First-principles data

Q: What does HSE give for P on Si's site next to interstitial H in ZrSiO4 (I41/amd) (in its lowest form at each charge) (remark: the pair may not be bound; not checked against measurements)?
A: The thermodynamic transition level ε(+2/0) relative to the valence band maximum at a hydrostatic volumetric strain of -1.5% is 4.282 eV, the thermodynamic transition level ε(+2/0) relative to the valence band maximum at a hydrostatic volumetric strain of +1.5% is 4.308 eV, the Fermi level above EV at which the stable charge state changes between +2 and 0, with -2% biaxial strain in the (001) plane is 4.224 eV, the Fermi level above EV at which the stable charge state changes between +2 and 0, with +2% biaxial strain in the (001) plane is 4.349 eV, the (+2/0) charge transition level above the VBM at -1% strain under uniaxial stress along [100], most favorable defect orientation is 4.290 eV and the (+2/0) charge transition level above the VBM at +1% strain under uniaxial stress along [100], most favorable defect orientation is 4.323 eV.

Q: What does HSE give for Hf on In's site next to N on O's site in bixbyite In2O3 (Ia-3) (in its lowest form at each charge) (remark: the pair may not be bound; the supercell may bias an open shell's anisotropy; not checked against measurements)?
A: The thermodynamic transition level ε(+1/0) relative to the valence band maximum at a hydrostatic volumetric strain of -1.5% is 1.443 eV, the thermodynamic transition level ε(+1/0) relative to the valence band maximum at a hydrostatic volumetric strain of +1.5% is 1.474 eV and the (+1/0) charge transition level above the VBM at +1% strain under uniaxial stress along [110], most favorable defect orientation is 1.471 eV.

Q: What does HSE give for a complex of a substitutional S impurity at the O site and Cu at an interstitial site (S_{O}–Cu_{i}) in monoclinic hafnium oxide (lowest-energy configuration for each charge state) (remark: the supercell may bias an open shell's anisotropy; not checked against measurements)?
A: The thermodynamic transition level ε(+2/+1) relative to the valence band maximum at a hydrostatic volumetric strain of -1.5% is 2.092 eV, the thermodynamic transition level ε(+2/+1) relative to the valence band maximum at a hydrostatic volumetric strain of +1.5% is 2.228 eV, the Fermi level above EV at which the stable charge state changes between +2 and +1, with -2% biaxial strain in the (001) plane is 2.172 eV, the Fermi level above EV at which the stable charge state changes between +2 and +1, with +2% biaxial strain in the (001) plane is 2.155 eV, the ε(+2/+1) − E_VBM under [100] uniaxial stress at -1% strain is 2.122 eV and the ε(+2/+1) − E_VBM under [100] uniaxial stress at +1% strain is 2.191 eV.

Q: What does HSE give for a complex of a substitutional As impurity at the Si site and a substitutional P impurity at the Si site (As_{Si}–P_{Si}) in 4H-silicon carbide (lowest-energy configuration for each charge state) (remark: the pair may not be bound; its two charges lie on unlike sites or axes; not checked against measurements)?
A: The thermodynamic transition level ε(+2/0) relative to the valence band maximum at a hydrostatic volumetric strain of -1.5% is 2.890 eV, the thermodynamic transition level ε(+2/0) relative to the valence band maximum at a hydrostatic volumetric strain of +1.5% is 2.762 eV, the Fermi level above EV at which the stable charge state changes between +2 and 0, with -2% biaxial strain in the (001) plane is 2.872 eV, the Fermi level above EV at which the stable charge state changes between +2 and 0, with +2% biaxial strain in the (001) plane is 2.535 eV, the (+2/0) charge transition level above the VBM at -1% strain under uniaxial stress along [100], most favorable defect orientation is 2.758 eV and the (+2/0) charge transition level above the VBM at +1% strain under uniaxial stress along [100], most favorable defect orientation is 2.734 eV.